DFT results

## TaN (space group P$\bar{6}$m2), Co solute, chemical-potential range limited by precipitation of the pure elements or by vacancies forming spontaneously, without other compounds as competing phases
optB86b-vdW on r2SCAN geometries results
remark: the same calculation in r2SCAN missed its lab check
equilibrium activation energy of diffusion by Ta vacancies, from its most stable site (Ta-rich): 6.17 eV
equilibrium activation energy of diffusion by Ta vacancies, from its most stable site (N-rich): 3.50 eV

## Ta2N (space group P-31m), dissolved Au, rich limits set by the pure elements or spontaneous vacancies, ignoring other compounds
PBEsol on r2SCAN geometries results
remark: the same calculation in r2SCAN missed its lab check
equilibrium activation energy of diffusion by Ta vacancies, from its most stable site (Ta-rich): 6.19 eV
equilibrium activation energy of diffusion by Ta vacancies, from its most stable site (N-rich): 4.60 eV